ZnBa2O3 (space group Immm), uniaxial strain ∥ [100]: +2%, transverse dimensions constant / r2SCAN (remark: doubtful) / hole mass (harmonic mean over directions) 1.640 m_e
AlInCl6 (space group C2), uniaxial strain ∥ [100]: +1.5%, transverse dimensions constant / EV93 / onset of strong absorption (10 per μm) 4.619 eV / reflectance at 589 nm 8.961 % / refractive index at 589 nm 1.855 / extinction coefficient at 589 nm 0.000 / refractive index at 193 nm 2.303 / extinction coefficient at 193 nm 0.325
NaTaF6 (space group Fm-3m), +2% biaxial strain in the (111) plane / PET-OMat-S+D3(BJ) (machine-learned potential) / energy relative to the unstrained cell 1.100 meV/atom / mean in-plane stress, positive in tension 0.473 GPa
Sn2ZnCdCs4 (space group C2/m) / r2SCAN / formation energy -0.28 eV/atom
VCr3MgTe8 (space group R3m) / r2SCAN / density 5.734 g/cm³ / mean distance to the nearest neighbour 2.702 Å / lattice constant a 8.101 Å / lattice constant c 19.14 Å / mean distance from the Te site to its first shell of neighbours 2.748 Å
Ga2Pd3Ni3 (space group Pmmm) / r2SCAN / longitudinal speed of sound in a polycrystal 5.191 km/s / transverse speed of sound in a polycrystal 2.574 km/s / elastic Debye temperature 366.2 K
Mo3WSSe7 (space group Pm) / HSEsol / calculated smallest direct gap 1.711 eV
NiCoW2Si2 (space group R-3m) / HSE06 / density of states within about 0.2 eV of the Fermi level 0.529 states/eV per atom
LiO (space group P63/mmc), started as wurtzite / PBEsol+D3(BJ) / density of states within about 0.2 eV of the Fermi level 1.157 states/eV per atom
Co2AuCuSn4 (space group P-3m1) / HSE06 / volume 18.3 Å³/atom
Ni2AuCuN (space group P4/mmm) / PET-OMat-S (machine-learned potential) / volume 11.5 Å³/atom
Pd9MnTa2 (space group P4/mmm) / PET-OMat-S (machine-learned potential) / shear modulus (Hill average) 78.33 GPa / Young's modulus (Hill average) 204.6 GPa / elastic constant C11 260.8 GPa / elastic constant C12 136.6 GPa / elastic constant C13 136.7 GPa / elastic constant C33 239.0 GPa